{"formula": "Ti diffusion along the (21-31) twin boundary in hcp Ru", "xc": "RPBE", "remark": "the same calculation in r2SCAN missed its lab check; may depend on the cell's width", "activation energy for diffusion along [-12-1-3] (including any defect formation energy) [eV]": 2.60, "activation energy including any defect formation (in the plane, perpendicular to [-12-1-3]) [eV]": 2.78, "change in diffusion activation energy from bulk to boundary (direction of lowest activation energy) [eV]": -2.13, "activation enthalpy of s·δ·D_gb relative to volume diffusion, lowest-energy direction [eV]": -2.61}
{"formula": "B diffusion along the coincidence interface of Mo(001) with TiN(001)", "case": "8:9 coincidence cell, rotation angle 45°, TiN strained by -0.7% and -0.7%", "xc": "RPBE", "remark": "the same calculation in r2SCAN missed its lab check; an idealized interface", "activation energy for diffusion along [010] (including any defect formation energy) [eV]": 1.51, "activation energy for diffusion along [-100] (including any defect formation energy) [eV]": 1.51, "change in diffusion activation energy from bulk to boundary (direction of lowest activation energy) [eV]": 0.31, "activation enthalpy of s·δ·D_gb relative to volume diffusion, lowest-energy direction [eV]": -2.32}
{"formula": "Ag diffusion along the Σ11 (113)[1-10] symmetric tilt grain boundary in fcc Rh", "xc": "RPBE", "remark": "the same calculation in r2SCAN missed its lab check", "activation energy for diffusion along [1-10] (including any defect formation energy) [eV]": 2.32, "activation energy for diffusion along [33-2] (including any defect formation energy) [eV]": 3.01, "change in diffusion activation energy from bulk to boundary (direction of lowest activation energy) [eV]": -0.88, "activation enthalpy of s·δ·D_gb relative to volume diffusion, lowest-energy direction [eV]": -1.22}
{"formula": "C diffusion along the coincidence interface of Ru(0001) with N-terminated WC-type TaN(0001)", "case": "16:13 coincidence cell, rotation angle 13.9°, TaN strained by 2.2% and 2.2%", "xc": "r2SCAN meta-GGA", "remark": "this method missed its lab check; an idealized interface", "activation energy for diffusion along [2-1-10] (including any defect formation energy) [eV]": 1.59, "activation energy for diffusion along [01-10] (including any defect formation energy) [eV]": 1.59, "change in diffusion activation energy from bulk to boundary (direction of lowest activation energy) [eV]": 0.14, "activation enthalpy of s·δ·D_gb relative to volume diffusion, lowest-energy direction [eV]": -0.49}